1. pristine Cu(110), surface Cu atom (bonded to H and 11 Cu; 1.0 Å below the adsorbate-free surface's top heavy atom) beside the adsorbed product of the step N2H4 → NHNH2* + H* (N2H4 dissociates at a bond to H), coverage 0.93 per nm²: r²SCAN ΔSCF on r²SCAN+rVV10 geometries (remark: the product may have lower forms) E_B(Cu 2p3/2) (E_F = 0, calibrated to one experimental line) 932.72 eV, ΔBE(Cu 2p3/2) vs. the substrate peak -0.08 eV, initial-state contribution to the Cu 2p3/2 core-level shift relative to the substrate peak -0.12 eV, final-state component of the Cu 2p3/2 CLS (referenced to the substrate line) 0.04 eV